KCaSmBr6 in P-31c by r2SCAN+rVV10 -> energy offset between the first and second valence bands 0.00 eV
KNaGeF6 in Pnma by r²SCAN -> energy offset between the first and second valence bands 0.00 eV
CsPb2IF4 in P4/mmm by r²SCAN -> energy offset between the first and second valence bands 0.42 eV
RbCoCr2O8 in P-1 by r2SCAN+U -> energy offset between the first and second valence bands 0.13 eV
Ba5Ti2N6 in P-1 by r²SCAN -> energy offset between the first and second valence bands 0.00 eV
C6H8N2O2S2 in P2_1/c by r2SCAN+rVV10 -> energy offset between the first and second valence bands 0.00 eV
BiB2O4F in P3_2 by r²SCAN -> energy offset between the first and second valence bands 0.01 eV
dibasic lead sulfate in Cmcm by r2SCAN+rVV10 -> energy offset between the first and second valence bands 0.00 eV
Ba3P14 in P21/c by r²SCAN -> energy offset between the first and second valence bands 0.00 eV
C4H6S3 in P2_1/c by r2SCAN+rVV10 -> energy offset between the first and second valence bands 0.00 eV
indium(III) oxide in C2/m by r²SCAN -> energy offset between the first and second valence bands 0.01 eV
Na4Ag2AsP in Amm2 by r²SCAN -> energy offset between the first and second valence bands 0.10 eV
Na4Pt3O8 in R-3m by r²SCAN -> energy offset between the first and second valence bands 0.38 eV
Rb2LiAs in Cmcm by r2SCAN+rVV10 -> energy offset between the first and second valence bands 0.00 eV
SnReO4Cl in Pmn2_1 by r2SCAN+rVV10 -> energy offset between the first and second valence bands 0.00 eV
C8H24As6BiN2RbS12 in R-3 by r2SCAN+rVV10 -> energy offset between the first and second valence bands 0.21 eV